{"compound": "TiCoIrAl", "space_group": "Pmmm", "method": "LAK", "N(E) within ~0.2 eV of EF [states/eV per atom]": 0.306, "mean Fermi speed [10⁵ m/s]": 4.066, "degree of spin polarisation around EF [%]": 93.38, "largest single-site spin moment (m_max) [μ_B]": 1.435}
{"compound": "Hf6W3PdAu2", "space_group": "Cmmm", "method": "r2SCAN meta-GGA", "volume per atom [Å³ per atom]": 18.6}